Computed values

When the etch step HF(g) → F (on 3 Cu) + H (on 3 Cu) (HF breaking its H-F bond) on bare Cu(111) (0.88 nm² cell) is calculated with r2SCAN+rVV10, the change in zero-point energy from the adsorbed state to the transition state is -0.14 eV, the ΔZPE‡ (separated reactants → TS) is -0.13 eV, the ΔZPE_ads (before reaction) is 0.01 eV and the ΔZPE of reaction (separated reactants → product) is -0.03 eV.